Simulation summary

Calculations on ordered Mg₀.₂₅Cd₀.₂₅Zn₀.₅S (Cm) (+1.6% (001) biaxial strain) with PET-OMat-S (machine-learned potential) yield a strain energy of 2.979 meV atom⁻¹ and an average in-plane normal stress (+ tensile, − compressive) of 1.322 GPa.

With rVV10, we obtain for HfSnPtSe₆ (R3) (-1.2% (0001) biaxial strain) a strain energy of 2.293 meV atom⁻¹ and an average in-plane normal stress (+ tensile, − compressive) of -1.213 GPa.

With PBEsol+D3, we obtain for MgGeN₂ (magnesium germanium nitride) (R-3m) (uniaxial strain ε = +1% along [11-20]) a strain energy of 1.152 meV atom⁻¹ and an axial stress under uniaxial loading (tensile positive) of 3.859 GPa.

With PET-OMat-S (machine-learned potential), we obtain for ordered AlP₀.₅As₀.₅ (Pmc2₁) (uniaxial strain ε = +1% along [100]) a strain energy of 0.774 meV atom⁻¹ and an axial stress under uniaxial loading (tensile positive) of 1.117 GPa.

Calculations on BiRhI₆ (C2) (uniaxial strain ε = -2.25% along [100]) with r2SCAN+D3(BJ) yield a strain energy of 1.511 meV atom⁻¹ and an axial stress under uniaxial loading (tensile positive) of -0.562 GPa.

With PET-OMat-S (machine-learned potential), we obtain for Sc₂Co₃Ga (R-3m) (uniaxial strain ε = +1% along [1-100]) a strain energy of 0.577 meV atom⁻¹ and an axial stress under uniaxial loading (tensile positive) of 1.322 GPa.

Calculations on B₂NP (P-4m2) (uniaxial strain ε = -1% along [001]) with r2SCAN+D4 yield a strain energy of 1.374 meV atom⁻¹ and an axial stress under uniaxial loading (tensile positive) of -4.823 GPa.

With AM05, we obtain for chalcopyrite zinc tin nitride (+1% (001) biaxial strain) a strain energy of 1.465 meV atom⁻¹ and an average in-plane normal stress (+ tensile, − compressive) of 1.602 GPa.

Calculations on C40 tantalum digermanide (shear strain of +2.25% between the [0001] and [1-100] directions) with MACE-MPA-0 (machine-learned potential) yield a strain energy of 2.648 meV atom⁻¹ and a shear stress of 2.321 GPa.

With GFN1-xTB (tight binding), we obtain for hexagonal-diamond Ge (P63/mmc) (+1.2% biaxial strain in the (11-20) plane) a strain energy of 2.840 meV atom⁻¹ and an average in-plane normal stress (+ tensile, − compressive) of 1.542 GPa.

Calculations on Au3NbTe4 (P-43m) (-3% biaxial strain in the (110) plane, other dimensions held) with PET-MAD-S 1.6+D3(BJ) (machine-learned potential) yield a strain energy of 15.68 meV atom⁻¹ and an average in-plane normal stress (+ tensile, − compressive) of -3.109 GPa.

With PET-MAD-S 1.6 (machine-learned potential), we obtain for CdSe (Fm-3m) (-1.2% biaxial strain in the (110) plane) a strain energy of 2.454 meV atom⁻¹ and an average in-plane normal stress (+ tensile, − compressive) of -1.401 GPa.